DFT results

## As3In6P2Sb [P-4m2]
PET-OMAD-S+D3(BJ) (machine-learned potential) results
C44: 33.54 GPa
polycrystalline Poisson's ratio ν (Hill average): 0.319
empirical Vickers hardness estimate: 3.674 GPa
longitudinal sound speed in the polycrystalline material: 4.062 km/s
shear sound speed (polycrystalline): 2.093 km/s
elastic Debye temperature θD: 231.6 K

## CaNi2SrZn [Imm2]
PET-OMat-S (machine-learned potential) results
remark: without LO-TO splitting
highest-frequency Γ mode without LO–TO splitting: 204 cm^-1

## HfN2OZr [I4mm], P = 12 GPa
TASK results
theoretical energy band gap: 2.71 eV

## HfO4Sn [P21/c]
PET-OMAD-S (machine-learned potential) results
isotropic shear modulus μ (Hill approximation): 80.77 GPa
VRH Young's modulus: 213.4 GPa
polycrystalline Poisson's ratio ν (Hill average): 0.321
longitudinal sound speed in the polycrystalline material: 6.142 km/s
shear sound speed (polycrystalline): 3.152 km/s
elastic Debye temperature θD: 455.4 K

## Cu2InTa [Fm-3m], ε_biax = +1% in the (110) plane
PET-OMat-S (machine-learned potential) results
lowest optical-branch frequency at the BZ center (negative for an imaginary mode): 127.1 cm^-1

## BeMg3Se4 [I-42m]
MS-B86bl results
average volume per atom: 24.4 Å³ per atom

## CuPd2Sn4 [R-3m]
DFT (r2SCAN) results
unit-cell edge length a: 4.304 Å
c lattice constant: 27.21 Å
ρ_calc: 8.573 g/cm³
average nearest-neighbor distance: 2.674 Å
minimum first-shell coordination distance d_min of Cu: 2.594 Å
distance from copper to the furthest atom in its first coordination sphere: 2.779 Å

## Hg3PbS2Te2 [R3m]
r2SCAN+rVV10 results
enthalpy of formation: -0.18 eV atom⁻¹

## Bi2Cs2O5 [P1], under uniaxial strain of -0.75% in the [100] direction
DFT (PBEsol) results
strain energy: 0.284 meV atom⁻¹
uniaxial tensile stress (negative in compression): -0.418 GPa

## As2S3Sb2 [R-3m]
r2SCAN+D3(BJ) results
remark: doubtful: it relaxed to a cell whose proportions differ from the given one's by over 8%
enthalpy of formation: -0.02 eV atom⁻¹

## calcium nitride [P63/mmc]
DFT (PBEsol) results
average volume per atom: 18.6 Å³ per atom

## IrRhW2 [Cmmm]
HISS results
remark: doubtful
average vF: 8.083 10⁵ m/s